Crystal  Space group  Method  Magnetic moment [μB/atom]
Al3Mo4Ti  Im-3m, #229  r2SCAN  0.00
Pb3BiNiNb3O13  Pc  r2SCAN  0.00
LiCu2Si  Fm-3m  r2SCAN  0.00
CuGaSiY  Cmcm, #63  r2SCAN  0.00